Computed values

1. ordered Hf₀.₂₅Ti₀.₂₅Zr₀.₅S₀.₅Se₁.₅ in P1: rVV10 average bond length from Ti to its 6 closest atoms 2.600 Å